According to DFT-HSE06, boron on the silicon site adjacent to nitrogen on the carbon site in zinc-blende SiC has a pairing energy ((B_Si–N_C) (q = 0) formed from B_Si (q = -1) + N_C (q = +1), isolated defects minus complex) of 0.87 eV.
At the DFT-HSE06 level, fluorine on the oxygen site adjacent to an oxygen monovacancy in bixbyite Y2O3 shows a pairing energy (Fermi level at the host's own trapped hole's level, isolated defects minus complex) of -0.51 eV, a pairing energy (Fermi energy at mid-gap, isolated defects minus complex) of -0.48 eV, a pairing energy (Fermi energy at the conduction band edge, isolated defects minus complex) of -0.04 eV and a pairing energy (neutral pair from neutral constituents, isolated defects minus complex) of 0.13 eV.
According to DFT-r2SCAN, tungsten on the hafnium site adjacent to a zirconium monovacancy in ordered Hf0.5Zr0.5O2 (Pc, #7) (alloy with ordered site occupancy) (remark: v_Zr can rearrange into a lower defect; a level of W_Hf–v_Zr may be missing) has a pairing energy ((W_Hf–V_Zr) (q = 0) formed from W_Hf (q = +2) + V_Zr (q = -2), isolated defects minus complex) of 1.15 eV, a pairing energy ((W_Hf–V_Zr) (q = -2) formed from W_Hf (q = +2) + V_Zr (q = -4), isolated defects minus complex) of 1.74 eV, a pairing energy ((W_Hf–V_Zr) (q = -3) formed from W_Hf (q = +1) + V_Zr (q = -4), isolated defects minus complex) of 1.16 eV and a pairing energy ((W_Hf–V_Zr) (q = -4) formed from W_Hf (q = 0) + V_Zr (q = -4), isolated defects minus complex) of 0.23 eV.
At the DFT-HSE06 level, Li on Al's site next to Y on Al's site in wurtzite AlN (P63mc) (remark: the host may rearrange around Li_Al–Y_Al(+2)) shows a pairing energy ((Li_Al–Y_Al) (q = +2) formed from Li_Al (q = +1) + Y_Al (q = +1), isolated defects minus complex) of 0.92 eV.